According to r2SCAN+rVV10, an I atom (bonded to 2 Ru of the surface) of reacted SiH2I2 (split into SiH (on Ru), H (on Ru), I (on Ru) and I (on Al and Ru)) on bare RuAl(110) (coverage 1.00 per nm²) (remark: other products may be lower) has a minimum I–Ru bond distance to the substrate of 2.66 Å, a longest I–Ru(surf) bond length of 2.72 Å and a height relative to the topmost heavy atom of the surface before adsorption of 2.4 Å.